DFT results

We ran PET-OMat-S (machine-learned potential) on Cd$_4$RbP$_2$Sb (space group No. 166) and found that its bulk modulus is 33 GPa.
We ran PBEsol on Au$_3$Hf$_5$ (space group No. 123) and found that its lowest optical phonon at the zone centre (negative if imaginary) is 43.60 cm⁻¹.
We ran rev-vdW-DF2 on VTi$_3$Se$_3$Te$_5$ (space group No. 156) and found that its volume is 24.8 Å³/atom.
We ran HSE06 on NiSr$_3$N$_2$O (space group No. 123) (using the Ba$_3$NiN$_2$O cell parameters) and found that its theoretical band gap is 2.16 eV.